PBEsol+U predicts that tetragonal bismuth antimonate (BiSbO<sub>4</sub>) (I4<sub>1</sub>/a) has an effective mass of electrons of 0.75 mₑ.

PBEsol gives rhombohedral Na<sub>2</sub>PbGeCl<sub>6</sub> (R3) (remark: doubtful) an effective mass of electrons of 0.81 mₑ.

GAM gives monoclinic Be<sub>2</sub>Ge<sub>2</sub>PSbAs<sub>2</sub> (C2) (remark: doubtful) an effective mass of electrons of 0.35 mₑ.

LDA gives rhombohedral KAgF<sub>6</sub> (R-3m) (remark: doubtful) an effective mass of electrons of 1.88 mₑ.

PBEsol predicts that monoclinic Ba<sub>2</sub>MgB<sub>2</sub>S<sub>6</sub> (C2/m) has an effective mass of electrons of 0.65 mₑ.

PBEsol predicts that monoclinic MgBeZn<sub>2</sub>Te<sub>4</sub> (Pm) has an effective mass of electrons of 0.16 mₑ.

r2SCAN gives monoclinic AgAs<sub>2</sub> (P2<sub>1</sub>/c) an effective mass of electrons of 0.20 mₑ.

r2SCAN+D3(BJ) gives triclinic Sb<sub>2</sub>SnTeSe<sub>4</sub> (P1) an effective mass of electrons of 0.82 mₑ.

HSE06 predicts that orthorhombic Li<sub>2</sub>SrAsH (Cmcm) has an effective mass of electrons of 0.73 mₑ.

PBEsol predicts that orthorhombic BeZnS<sub>2</sub> (Pna2<sub>1</sub>) has an effective mass of electrons of 0.45 mₑ.

r2SCAN+rVV10 predicts that a sheet of PbO (P63mc) (2 layers) has an effective mass of electrons of 0.59 mₑ.

PBEsol predicts that MoZnInF6 (P312) has an effective mass of electrons of 0.91 mₑ.

PBEsol gives cubic AgBC<sub>4</sub>P<sub>4</sub> (P-43m) an effective mass of electrons of 1.81 mₑ.

rVV10 predicts that a sheet of Mg2BrI3 (Pm) (1 layer) (remark: doubtful) has an effective mass of electrons of 0.37 mₑ.

LDA predicts that monoclinic Ga<sub>3</sub>SeS<sub>2</sub> (Cm) has an effective mass of electrons of 0.15 mₑ.

HLE17 gives hexagonal Cs<sub>6</sub>AgAuO<sub>2</sub> (P-6m2) an effective mass of electrons of 0.67 mₑ.

r2SCAN gives monoclinic In<sub>2</sub>ZrCl<sub>6</sub> (C2/m) an effective mass of electrons of 0.92 mₑ.

r2SCAN predicts that orthorhombic BaScAgS<sub>2</sub>Se (Cmcm) has an effective mass of electrons of 0.95 mₑ.

HLE17 gives Ba4As2Se (Fd-3m) an effective mass of electrons of 0.72 mₑ.

rVV10 gives a sheet of monoclinic KSnFI<sub>2</sub> (P2<sub>1</sub>/m) (1 ML) an effective mass of electrons of 0.36 mₑ.

r2SCAN gives orthorhombic CsRbNa<sub>2</sub>SeS (Imm2) an effective mass of electrons of 0.28 mₑ.

LDA gives rhombohedral Cs<sub>2</sub>K<sub>2</sub>CdAs<sub>2</sub> (R-3m) an effective mass of electrons of 0.27 mₑ.

LDA predicts that a sheet of AlPSiS (P3m1) (2 layers) has an effective mass of electrons of 0.73 mₑ.

r2SCAN predicts that rhombohedral SnBi<sub>2</sub>PbO<sub>6</sub> (R3) has an effective mass of electrons of 1.52 mₑ.